First-principles data

* Pt$_3$Cd$_3$In$_2$ (No. 25), -1% uniaxial strain along [010]: DFT (PBE) density of states within about 0.2 eV of the Fermi level 0.420 states/eV per atom, energy relative to the unstrained cell 0.353 meV/atom, uniaxial stress, positive in tension -0.382 GPa
* Ni2AgCuSn4 (P2/m): DFT (r2SCAN) density of states within about 0.2 eV of the Fermi level 0.389 states/eV per atom